Computed values

| formula | symmetry | method | E(lowest non-FM order) − E(FM) [meV per magnetic atom] |
|---|---|---|---|
| CdFeO₃ | P1̄, No. 2 | r2SCAN+U | -57 |